Simulation summary

Compound & Symmetry & Case & Functional & Calculated widest gap near the Fermi level [eV] & Calculated gap between filled and empty levels [eV] \\
\hline
Sn2GeSiO8 & Cmmm, No. 65 & point defect Bi_Sn, 1 of 4 replaced & DFT (LDA) & 0.558 & 0.000 \\